DFT results

r²SCAN + T-matrix and Boltzmann transport gives substitutional La on the C site (LaC) in 3C-silicon carbide (charge state +3, off-center La, free-carrier scattering neglected, defect concentration 1×10²⁰ cm⁻³, 300 K, RTA) (remark: this method missed its lab check on dopants that give free carriers; the defect's scattering is probably a little low; may not be converged in the phonon mesh) a ν at 50% cumulative κL of 1.9 THz and a Λph at 50% cumulative κph of 1800 nm.

r²SCAN + T-matrix and Boltzmann transport predicts that In on C's site in C (Fd-3m) (charge +1, 2 unpaired electrons, no free-carrier scattering, 1e20 defects/cm³, 300 K, relaxation-time approximation) (remark: this method missed its lab check on dopants that give free carriers; leaves out scattering by the defect's spin or reorientation; rough, as its spin state depends on the k-points) has a ν at 50% cumulative κL of 11 THz and a Λph at 50% cumulative κph of 99 nm.